Simulation summary

| formula | symmetry | method | lattice parameter a [Å] | unit cell dimension c [Å] | mass density [g cm⁻³] | mean nearest-neighbour distance [Å] | average nearest-neighbor distance around Se (CN = 3) [Å] |
|---|---|---|---|---|---|---|---|
| InGaSSe | P-6m2, hexagonal | PBE+D3(BJ) | 3.805 | 16.12 | 4.859 | 2.509 | 2.612 |